Calculated properties

With r²SCAN, we obtain for CuTaF6 (space group P4_2/mcm, tetragonal) (at the lattice parameters of NaTaF6) a C11 of 53.62 GPa, a C12 of 14.93 GPa, a C13 of 15.15 GPa, a C33 of 45.51 GPa and a C44 of -7.06 GPa.
With SevenNet-0 (machine-learned potential), we obtain for Sc2GeS4 (space group Fd-3m, cubic) a C11 of 44.59 GPa, a C12 of 53.09 GPa and a C44 of -6.26 GPa.
With SevenNet-l3i5 (machine-learned potential), we obtain for Ni2AgCu2In (space group P-6m2, hexagonal) a C11 of 93.36 GPa, a C12 of 194.8 GPa, a C13 of 54.96 GPa, a C33 of 239.6 GPa and a C44 of 12.41 GPa.
Calculations on Al4NPSb2 (space group R3m) with PET-MAD-S 1.6 (machine-learned potential) yield a C11 of -668.0 GPa, a C12 of 815.0 GPa, a C13 of 45.66 GPa, a C33 of 164.3 GPa and a C44 of -37.41 GPa.
Calculations on Ba2OsBiO6 (space group R-3, rhombohedral) with PBEsol (remark: doubtful: the cell is unstable against strain in DFT) yield a C11 of 168.4 GPa, a C12 of 153.9 GPa, a C13 of 104.9 GPa, a C33 of 181.4 GPa and a C44 of 18.01 GPa.
With MACE-MPA-0 (machine-learned potential), we obtain for Ni7CuIn4 (space group P-6m2) a C11 of 165.7 GPa, a C12 of 187.4 GPa, a C13 of 52.20 GPa, a C33 of 255.5 GPa and a C44 of 18.49 GPa.
Calculations on HfSi4C5 (space group R3m, rhombohedral) with MACE-MPA-0 (machine-learned potential) yield a C11 of 336.6 GPa, a C12 of 118.7 GPa, a C13 of 106.1 GPa, a C33 of 362.2 GPa and a C44 of -49.92 GPa.
Calculations on WCu4 (space group R-3m, rhombohedral) (at the lattice parameters of WPd4) with PET-OMat-S (machine-learned potential) yield a C11 of 94.24 GPa, a C12 of 96.12 GPa, a C13 of 19.88 GPa, a C33 of 86.31 GPa and a C44 of 25.55 GPa.